Q: What does ωB97M-V//ωB97X-D3(BJ) give for the dissociation of MoF5(OH)⁺ into MoF5 and OH⁺ in the gas phase (remark: not checked against measurements)?
A: The dissociation energy at 0 K is 3.87 eV.

Task: estimate the r2SCAN with a full core hole result for an O atom (neighbours Ga at 1.89 Å (which has 5 O), Zn at 2.06 Å (5 O), In at 2.10 Å (6 O), In at 2.12 Å (5 O)) in In-Ga-Zn oxide (amorphous, 5:1:3 metal atomic ratio) (quenched, defect-free, sample ID 3, 1 eV broadening applied, energy calibrant: measured ZnO peak) (remark: such values missed their lab check; a learned potential made the glass).
Answer: onset of the O K-edge absorption (where the cross-section reaches 0.25 Mb) 532.33 eV, centroid of the O K-edge absorption (over 528 to 548 eV) 539.05 eV, peak energy of the O K-edge absorption (1st of 4 peaks) 534.8 eV, peak energy of the O K-edge absorption (2nd of 4 peaks) 538.8 eV, peak energy of the O K-edge absorption (3rd of 4 peaks) 540.9 eV and peak energy of the O K-edge absorption (4th of 4 peaks) 543.4 eV